{"compound": "monoclinic Na7Co2O6", "space_group": "C2/c, No. 15", "method": "r2SCAN+D3", "spin moment at the Co site [Bohr magnetons]": 2.48, "spin moment at the O site [Bohr magnetons]": 0.26}
{"compound": "rock-salt PbSe", "space_group": "Fm-3m", "observed": "zone-centre TO phonon 44 cm⁻¹ (NaCl type, 77 K)", "method": "PBE+D3", "remark": "without LO-TO splitting", "highest Γ-point phonon frequency [cm-1]": 53}
{"compound": "tetragonal PtHg2", "space_group": "P4/mmm, No. 123", "observed": "Debye temperature 167 K (tetragonal, from two-phase Hg63Pt37 sample, Mössbauer recoil-free fraction)", "method": "BEEF-vdW", "longitudinal velocity of sound [km s⁻¹]": 2.66, "transverse speed of sound [km s⁻¹]": 1.25, "TD [K]": 141}
{"compound": "tetragonal thallium gallium telluride", "space_group": "I4/mcm, No. 140", "method": "vdW-DF2", "ΔEf [eV per atom]": -0.39}
{"compound": "Sn2P2S6", "space_group": "Pc", "system": "on the r2SCAN structure", "method": "G0W0@PBE", "calculated smallest direct band-gap energy Eg,dir [eV]": 3.16}
{"compound": "galenobismutite (PbBi2S4)", "observed": "bulk modulus 43.9 GPa (galenobismutite, single crystal, single-crystal X-ray diffraction)", "method": "PBE0", "remark": "it relaxed far from the starting structure", "bulk modulus K [GPa]": 28}
{"compound": "orthorhombic EuCdGeS4", "space_group": "Ama2, No. 40", "method": "RPBE", "ΔEf [eV per atom]": -0.92}
{"compound": "cubic scandium oxide", "system": "r2SCAN-optimized structure", "observed": "band gap 6.3 eV (bixbyite)", "method": "LC-ωPBE", "calculated energy band gap [eV]": 11.25}
{"compound": "monoclinic aluminum iodide", "space_group": "P21/c, No. 14", "method": "HSE06+D3", "a-axis length [Å]": 9.423, "lattice constant b [Å]": 5.902, "unit cell dimension c [Å]": 11.709, "unit cell parameter beta [deg]": 107.95}
{"compound": "alpha-NiS", "space_group": "P63/mmc", "observed": "ordered moment 1.66 μB (NiAs type, for Ni, 4.2 K, neutron diffraction)", "method": "DFT (r2SCAN)", "spin moment at the Ni site [Bohr magnetons]": 1.21}
{"compound": "rock-salt sodium chloride", "observed": "zone-centre TO phonon 162 cm⁻¹ (NaCl type)", "method": "vdW-DF3-opt2", "long-wavelength transverse optical (TO) phonon frequency [cm-1]": 175}
{"compound": "chalcopyrite copper gallium telluride", "method": "DFT (PBEsol)", "elastic tensor component C33 [GPa]": 79.0, "elastic tensor component C44 [GPa]": 35.8, "elastic tensor component C66 [GPa]": 36.4}